* MgAl2PbO6 (R3): optPBE-vdW calculated energy band gap 1.31 eV